At the DFT-r2SCAN level, Er3CuSnS7 (P63) shows a volume of 20.9 Å³ per atom.
At the DFT-r2SCAN level, AlCu4Si (Cmcm, #63) shows a volume of 12.7 Å³ per atom.
According to DFT-r2SCAN, Ca2O6SbSc (C2/m, #12) has a volume of 12.3 Å³ per atom.
According to DFT-r2SCAN, Ir3NiSi2 (P-4m2, #115) has a volume of 14.2 Å³ per atom.
According to DFT-r2SCAN, KHCO2 (Cmcm) has a volume of 13.7 Å³ per atom.
At the DFT-r2SCAN level, MnPd4Pt (P2/m, #10) shows a volume of 14.9 Å³ per atom.
At the r²SCAN+rVV10 level, Ba3CaS4 (P4/mmm) shows a volume of 30.5 Å³ per atom.
According to r²SCAN+U+rVV10, Cl4MgV (P2/m, #10) has a volume of 21.8 Å³ per atom.
According to DFT-r2SCAN, VFeSi (Amm2) has a volume of 12.2 Å³ per atom.
At the DFT-r2SCAN level, Ag5La2Mg12 (R-3m, #166) shows a volume of 22.3 Å³ per atom.
According to DFT-r2SCAN, BaGeO4Zn (P6_3, #173) has a volume of 15.9 Å³ per atom.
At the DFT-r2SCAN level, Hg2MgZr (P4/mmm, #123) shows a volume of 20.6 Å³ per atom.